Computed values

With GFN1-xTB (tight binding), we obtain for wurtzite SiGe [P63mc] an average volume per atom of 23.2 A^3/atom.

Calculations on TiNi5 [P63/mmc] with DFT-PBEsol yield an aggregate shear-wave velocity VS of 3.066 km s⁻¹ and a θD from elastic constants of 455.9 K.

Calculations on AuMnS2 [P2/c] with DFT-PBEsol yield a longitudinal wave velocity of the polycrystalline aggregate of 4.516 km s⁻¹, an aggregate shear-wave velocity VS of 2.246 km s⁻¹ and a θD from elastic constants of 295.7 K.

With DFT (LDA), we obtain for NbV3 [P4/nmm] a N(E) within ~0.2 eV of EF of 1.496 states/eV per atom.

With DFT-r2SCAN, we obtain for Cd5Se3Te2 [R-3m] a N(E) within ~0.2 eV of EF of 0.198 states/eV per atom.

Calculations on Nb2MoO8 [Cmm2] (-3.6% uniaxial strain along [010], other dimensions held) with MGGAC yield a calculated minimum direct band gap of 2.408 eV.

With DFT-PBEsol, we obtain for Sr4Ga2Ge2BiAs [Pm] (at the lattice parameters of Sr4Al2Ge2BiAs) a N(E) within ~0.2 eV of EF of 0.273 states/eV per atom.

Calculations on KUCuTe3 [Cmcm] with PBEsol+SOC yield a net spin moment of 0.27 μB/atom.

Calculations on SnGeSi2O8 [Pm] with DFT-PBEsol yield a CBM effective mass of 0.33 m_e.

Calculations on V3Ga [P63/mmc] (on the lattice of V3Sn) with r2SCAN+rVV10 yield a N(E) within ~0.2 eV of EF of 0.899 states/eV per atom, a degree of spin polarisation around EF of -12.68 % and a highest spin moment of any atom of 0.660 μ_B.

Calculations on PbHg5S2Te4 [P3m1] with SG4 yield an average volume per atom of 32.8 A^3/atom.

With DFT-r2SCAN, we obtain for Cu3AgTiTe4 [I222] (-2.4% biaxial strain in the (001) plane) (remark: doubtful) a hole effective mass (harmonic mean over directions) of 0.805 m_e.

With DFT-PBEsol, we obtain for TiAl3Cu12 [Fmm2] (-1% [100] uniaxial strain) an average volume per atom of 12.0 A^3/atom.

With TASK, we obtain for Ta5W3 [P4/mmm] (-2.4% [001] uniaxial strain) a N(E) within ~0.2 eV of EF of 0.788 states/eV per atom.

Calculations on CaSeO3 [P21/c] with HSE06+BSE yield an Eb (lowest direct exciton) of 1.210 eV, a lowest dipole-allowed exciton energy of 4.753 eV and a n_BSE(589 nm) of 1.968.

Calculations on Ta7Co [Pm-3] (biaxially strained by +1.5% in the (001) plane) with EAM (force field) yield an average volume per atom of 18.1 A^3/atom.

Calculations on Cu4NiAl5 [P4/mmm] with DFT-PBEsol yield a bulk modulus B0 of 140 GPa.

Calculations on TlC4O2F2 [P-1] with DFT-PBEsol (remark: doubtful) yield a hole effective mass (harmonic mean over directions) of 2.873 m_e.

Calculations on MgAl2GeO6 [P-3m1] (biaxially strained by -0.8% in the (0001) plane) with HSE06+D3 yield a calculated electronic band gap of 1.90 eV.

Calculations on M'-type yttrium tantalate ([100]–[010] shear strain: +1.2%) with BEEF-vdW yield an E_strain of 0.359 meV per atom and a stress in shear of 0.742 GPa.

With MACE-MPA-0+D3(BJ) (machine-learned potential), we obtain for LiZrCoSi [F-43m] a longitudinal wave velocity of the polycrystalline aggregate of 7.551 km s⁻¹, an aggregate shear-wave velocity VS of 4.298 km s⁻¹ and a θD from elastic constants of 609.1 K.

With r2SCAN+D3(BJ), we obtain for WSeTe [P-1] (C2/m order) an average volume per atom of 23.8 A^3/atom.

With MS-B86bl, we obtain for BeZn3Se4 [P-43m] (+3% uniaxial strain along [001]) a calculated electronic band gap of 2.08 eV.

With DFT-PBEsol, we obtain for Fe4CoSn2 [R-3m] (at a pressure of 3 GPa) a net spin moment of 1.35 μB/atom.

With r2SCAN+rVV10, we obtain for Pb3Zn2S5 [I4/mmm] a CBM effective mass of 0.21 m_e.

Calculations on In3GaBP5 [R3m] with DFT-HSE06 yield a calculated minimum direct band gap of 0.522 eV.

With DFT-HSE06, we obtain for HfFe5 [F-43m] (biaxially strained by +1% in the (001) plane) a net spin moment of 2.04 μB/atom.

Calculations on Ti5Ru6 [Immm] (+2% biaxial strain in the (100) plane, other dimensions held) with PET-OMAD-S (machine-learned potential) yield an E_strain of 14.77 meV per atom and a ⟨σ∥⟩ (tension positive) of 7.793 GPa.

With DFT-r2SCAN, we obtain for ZnSbSe2I [C2/m] (at the lattice parameters of CdSbSe2I) a calculated electronic band gap of 1.53 eV.

Calculations on MnRh4Au [P-1] with PBEsol+DMFT yield a calculated electronic band gap of 0.00 eV.

With DFT-r2SCAN, we obtain for Ba2HgSbBi [Cmc21] (biaxially strained by -0.75% in the (001) plane) an E_strain of 0.803 meV per atom and a ⟨σ∥⟩ (tension positive) of -0.400 GPa.

With DFT-r2SCAN, we obtain for Pt2AgCu3 [P4/mmm] a N(E) within ~0.2 eV of EF of 0.448 states/eV per atom, a Hill shear modulus of 56.27 GPa, a Young's modulus (Voigt–Reuss–Hill average) of 152.6 GPa, a single-crystal elastic constant C11 of 266.6 GPa, a single-crystal elastic constant C12 of 120.9 GPa and a single-crystal elastic constant C13 of 160.5 GPa.